compound  system  functional  remark  adsorption energy before reaction (negative if bound) [eV]  reaction energy (from the separated reactants to the separated products) [eV]  reaction energy (from the separated reactants to the adsorbed products, before desorption) [eV]  desorption energy of the gaseous product [eV]
Cl-terminated Si(110)  reaction GeH4(g) + Cl* → H* + GeH3Cl(g) (exchange with a surface group; the two bonds swap partners) at a surface Si atom, 1.25 nm² simulation cell  ωB97M-V//r²SCAN+rVV10  not checked against measurements; includes the strain of a crowded layer  -0.20  -0.18  -0.49  0.31